The reaction Y-O + H2O → Y-OH + H-O of one molecule with one Y-O bond in non-crystalline Y2Si2O7 (reaction at one typical 2.31 Å bond, where the attacked Y has 7 O ligands and the departing O binds 1 Si and 2 Y at 87° and 127° to that bond) was studied in r2SCAN+rVV10 (remark: this method missed its lab check on reaction energies; a learned potential made the glass; other bonds change too; the search is unsure in glasses with a metal; the attacked bond doesn't fully break), where its ΔG_rxn (25 °C, each gas at 1 bar) equals 0.47 eV, its ΔG_rxn (400 °C, each gas at 1 bar) equals 1.11 eV and its ΔG_rxn (900 °C, each gas at 1 bar) equals 1.91 eV. Within r2SCAN+rVV10, one Pt atom on free-standing monolayer h-BN with a four-atom hole (one N and its three neighbours) whose 6 rim atoms each carry one H (where it lands) is found to have a Bader charge of Pt of -0.14 e, a μ_Pt (Hirshfeld) of 0.00 Bohr magnetons, a total magnetization of 0 Bohr magnetons and a closest Pt–N distance of 1.98 Å.